Calculated properties

formula & symmetry & system & method & remark & result \\
\hline
diamond cubic Si & Fd-3m & Ga on Si's site next to N on Si's site, charge 0, C3v symmetry, local vibrational mode: the only one, 2-fold degenerate & r²SCAN & - & harmonic wavenumber 611 cm-1; harmonic wavenumber (64-site cell, one k-point) 610 cm-1; harmonic wavenumber (¹⁵N in place of ¹⁴N at the defect's N) 595 cm-1 \\
α-quartz silicon(IV) oxide & - & N–C complex (NO–CO), charge 0, C1 symmetry, local vibrational mode: the highest of 2, in a phonon gap & RPBE at r2SCAN's lattice & its lab check passed, but had no case like this & harmonic wavenumber 943 cm-1 \\
monoclinic hafnium(IV) oxide & - & H–F complex (H_i–F_O), charge -2, at a 4-fold site of O, C1 symmetry, local vibrational mode: the highest of 3 & r²SCAN & - & harmonic wavenumber 1724 cm-1; harmonic wavenumber (D in place of the defect's H) 1226 cm-1 \\